* silicon (No. 227), Cu_i at the Lomer dislocation, Burgers vector 1/2⟨110⟩, line along ⟨110⟩, glide plane (001), core structure: 5/7 ring, one defect per 15.4 Å of line: r²SCAN (remark: this method missed its lab check; the crystal between the cell's cores is strongly sheared) binding energy to the dislocation (positive = attractive) at a Fermi level 0.21 eV above the VBM 0.29 eV, binding energy to the dislocation (positive = attractive) at a Fermi level 0.54 eV above the VBM 0.48 eV
* In-Zn-O in the amorphous phase (In:Zn at. ratio 1:1), In atom (bonded to 5 O; 3.78 Å from the defect) at interstitial H (charge +1; as a hydroxyl; nearest metals Zn at 2.5 Å, Zn at 2.6 Å, Zn at 2.6 Å, Zn at 2.7 Å and Zn at 2.7 Å): r²SCAN (remark: not checked against measurements; a learned potential made the glass; the structure isn't a minimum in HSE06; includes a lasting rearrangement of the glass; without the cell's charged background, about 0.2 eV higher per unit of positive charge; with the core hole its sign may differ) initial-state In 1s core-level binding energy shift relative to the In average in the defect-free film -0.20 eV, In 1s binding energy shift without final-state effects, relative to the same atom in the absence of the defect 0.05 eV